DFT results

1. In3Ga2SbAs4 [Cm]: B1WC calculated smallest direct gap 0.164 eV
2. Mg2Zn4Se5Te [Cm]: evGW@r2SCAN calculated smallest direct gap 2.786 eV